First-principles data

We ran HSE06@PBE on a 2D form of Se2 Zr1 (in-plane uniaxial ε = +1.5%, ⊥ shortest lattice translation) and found that its computed smallest valence-to-conduction band gap at the same k-point is 2.031 eV.